Calculations on HfGeSi2O8 (space group #47) (uniaxially strained by +2.4% along [100]) with PET-OMAD-S (machine-learned potential) yield an energy relative to the unstrained cell of 6.282 meV/atom and a uniaxial stress, positive in tension of 8.840 GPa. With RPBE, we obtain for Ru2Ni2SiGe3 (space group #6) (cell parameters taken from Co2Ni2SiGe3) a theoretical band gap of 0.00 eV.